Computed values

Y₂BaF₈ (C2/m, monoclinic) was studied in DFT-r2SCAN, where its heat of formation equals -4.4 eV/atom. Within DFT-r2SCAN, AlMgLa₃SrO₈ (Amm2, orthorhombic) is found to have a wavenumber of the highest-lying longitudinal polar phonon of 751 cm-1. Ru₃Ti₂As₂ (R3m, rhombohedral) was studied in HSE06 with spin–orbit coupling, where its intrinsic carrier concentration ni at T = 600 K equals 1.2e+16 cm⁻³ and its intrinsic carrier concentration ni at T = 900 K equals 5.2e+17 cm⁻³. PtGe₂ (Pnnm, orthorhombic) was studied in DFT-r2SCAN, where its TCR at 300 K equals 0.36 % per K, its electrical resistivity at 77 K equals 4.9 micro-ohm cm, its resistivity of a 8 nm nanowire along the most favorable of the three axes at 300 K equals 31 micro-ohm cm, its current-weighted carrier mean free path ℓ (300 K) equals 7.0 nm, its Drude scattering time τ at 300 K equals 9.4 fs and its carrier thermal conductivity at 300 K according to the Wiedemann–Franz law equals 27 W m-1 K-1. Within r²SCAN+U, alpha-NiMoO4 (C2/m) is found to have a percentage lattice strain Δa/a at 1% volume dilatation of 0.34, a percentage b-axis strain at 1% volumetric strain of 0.40 and a relative change in cell parameter c (%) for a relative volume change of 1% of 0.19. gamma-FeNaO₂ was studied in r²SCAN+U, where its ω_max equals 745 cm-1, its phonon band center equals 324 cm-1, its Debye temperature ΘD based on the mean phonon frequency ⟨ω⟩ equals 622 K, its widest phononic band gap equals 109 cm-1, its zero-point energy equals 60.3 meV/atom and its mass-specific isochoric heat capacity at 298 K equals 0.716 kJ/(kg K). Within DFT-r2SCAN, ReNa₃O₅ (P3₁21, trigonal) is found to have a high-frequency dielectric constant of 3.00, an ionic dielectric constant of 7.20, a refractive index of 1.73, a birefringence of 0.013, a below-gap reflectance of 0.072 and an electronic polarizability αe of 11.3 Å³ per formula unit. Within DFT-r2SCAN, chalcopyrite MgSiP₂ is found to have a percentage lattice strain Δa/a at 1% volume dilatation of 0.24 and a relative change in cell parameter c (%) for a relative volume change of 1% of 0.53.